When TaNbS5 [Pmm2] is calculated with HSE06@PBE, the computed band gap is 1.88 eV.
When alpha-cristobalite germanium dioxide is calculated with SevenNet-l3i5+D3(BJ) (machine-learned potential), the energy relative to the C2/c structure is -31.64 meV/atom.